First-principles data

| compound | case | theory | remark | Arrhenius activation energy of molecular desorption at 250 °C [eV] | log10 of the molecular desorption rate constant in s⁻¹ at 150 °C | log10 of the molecular desorption rate constant in s⁻¹ at 250 °C | log10 of the molecular desorption rate constant in s⁻¹ at 350 °C |
|---|---|---|---|---|---|---|---|
| methylated amorphous SiO<sub>2</sub> with 2.8 × 10¹⁴ Si-CH<sub>3</sub>/cm² and 1.4 × 10¹⁴ OH/cm² (SiOCH model) | bis(ethylcyclopentadienyl)ruthenium adsorbed on a full inhibitor layer of tris(dimethylamino)(methyl)silane (bound by SiMe(NMe2)3 + H* → SiC5H15N2* + C2H7N; 0.7 per nm²), A = 1.45 nm² per cell | transition-state theory on ωB97M-V//r²SCAN+rVV10 | not checked against measurements; one patch of a glass that a learned potential made; the slab may have a lower form; with estimated vibrations | 0.70 | 9.9 | 11.5 | 12.6 |